1. LiPa3O8 in Pm-3m, gap: HSE06, wavelength: 589, thickness: 500: r2SCAN with independent particles and HSE06's gap, at long wavelengths long-wave refractive index by independent particles 2.22, long-wave birefringence by independent particles 0.000
2. RhFe₃Zn₂O₈ in R3̄m, gap: HSE06, wavelength: 589, thickness: 500: r2SCAN+U with independent particles and HSE06's gap, at long wavelengths long-wave refractive index by independent particles 2.25, long-wave birefringence by independent particles 0.078
3. CuBa₄Li₃P₄ in P6₃/mmc, gap: HSE06, wavelength: 589, thickness: 500: r2SCAN+rVV10 with independent particles and HSE06's gap, at long wavelengths long-wave refractive index by independent particles 2.83, long-wave birefringence by independent particles 0.057
4. pyrochlore scandium pyrogermanate, gap: HSE06, wavelength: 589, thickness: 500: r2SCAN with independent particles and HSE06's gap, at long wavelengths long-wave refractive index by independent particles 1.99, long-wave birefringence by independent particles 0.000 [expt.: Sc2Ge2O7 (C2/m): refractive index 1.847]
5. Ca7Ta16TeO48 in I-42m, gap: HSE06, wavelength: 589, thickness: 500: r2SCAN with independent particles and HSE06's gap, at long wavelengths long-wave refractive index by independent particles 2.18, long-wave birefringence by independent particles 0.051
6. Al₃Y₄Sr₄Ba₄SiO₁₇N₂F in Cm, gap: HSE06, wavelength: 589, thickness: 500: r2SCAN with independent particles and HSE06's gap, at long wavelengths long-wave refractive index by independent particles 1.94, long-wave birefringence by independent particles 0.017
7. SrCaS₂O₈ in Pmmn, gap: HSE06, wavelength: 589, thickness: 500: r2SCAN with independent particles and HSE06's gap, at long wavelengths long-wave refractive index by independent particles 1.59, long-wave birefringence by independent particles 0.036
8. GdCa₆NaF₁₆ in P6̄m2, gap: HSE06, wavelength: 589, thickness: 500: r2SCAN with independent particles and HSE06's gap, at long wavelengths long-wave refractive index by independent particles 1.50, long-wave birefringence by independent particles 0.037
9. Ba₃Si₄Se in Pnma, gap: HSE06, wavelength: 589, thickness: 500: r2SCAN with independent particles and HSE06's gap, at long wavelengths long-wave refractive index by independent particles 2.96, long-wave birefringence by independent particles 0.054
10. RbSbS₃ in P2₁, gap: HSE06, wavelength: 589, thickness: 500: r2SCAN+rVV10 with independent particles and HSE06's gap, at long wavelengths long-wave refractive index by independent particles 2.34, long-wave birefringence by independent particles 0.215
11. Al₃BaLiN₄ in P4₂/m, gap: HSE06, wavelength: 589, thickness: 500: r2SCAN with independent particles and HSE06's gap, at long wavelengths long-wave refractive index by independent particles 2.16, long-wave birefringence by independent particles 0.053
12. HoNaGe₂Te₄ in Pbam, gap: HSE06, wavelength: 589, thickness: 500: r2SCAN+rVV10 with independent particles and HSE06's gap, at long wavelengths long-wave refractive index by independent particles 3.58, long-wave birefringence by independent particles 0.576
13. BiMgCaI in P3̄m1, gap: HSE06, wavelength: 589, thickness: 500: r2SCAN+rVV10 with independent particles and HSE06's gap, at long wavelengths long-wave refractive index by independent particles 2.67, long-wave birefringence by independent particles 0.060
14. CoZr₄As₆O₂₄ in R3̄, gap: HSE06, wavelength: 589, thickness: 500: r2SCAN+U with independent particles and HSE06's gap, at long wavelengths long-wave refractive index by independent particles 1.73, long-wave birefringence by independent particles 0.002
15. Al₂Si₂B₂O₁₀N₂PH in P1, gap: HSE06, wavelength: 589, thickness: 500: r2SCAN with independent particles and HSE06's gap, at long wavelengths long-wave refractive index by independent particles 1.60, long-wave birefringence by independent particles 0.083
16. MnAg₂Na₄Cl₈ in I4/mmm, gap: HSE06, wavelength: 589, thickness: 500: r2SCAN+rVV10 with independent particles and HSE06's gap, at long wavelengths long-wave refractive index by independent particles 1.75, long-wave birefringence by independent particles 0.004
17. NaSr3SiS3 in Pban, gap: HSE06, wavelength: 589, thickness: 500: r2SCAN with independent particles and HSE06's gap, at long wavelengths long-wave refractive index by independent particles 2.33, long-wave birefringence by independent particles 0.046
18. TiFe₈O₁₄ in R3, gap: own, wavelength: 589, thickness: 500: r2SCAN+U with independent particles and r2SCAN+U's gap, at long wavelengths long-wave refractive index by independent particles 2.51, long-wave birefringence by independent particles 0.103
19. Ta₂Hg₂O₇ pyrochlore, gap: HSE06, wavelength: 589, thickness: 500: r2SCAN with independent particles and HSE06's gap, at long wavelengths long-wave refractive index by independent particles 2.32, long-wave birefringence by independent particles 0.000
20. wurtzite boron phosphide in P6₃mc, gap: HSE06, wavelength: 589, thickness: 500: r2SCAN with independent particles and HSE06's gap, at long wavelengths long-wave refractive index by independent particles 2.83, long-wave birefringence by independent particles 0.066 [expt.: BP (F-43m): refractive index 3.34 (at 458 nm, 298 K, Brewster angle)]
21. Al2Ge5O13 in C2/c, gap: G0W0, wavelength: 589, thickness: 500: r2SCAN+rVV10 with independent particles and G0W0's gap, at long wavelengths long-wave refractive index by independent particles 1.83, long-wave birefringence by independent particles 0.043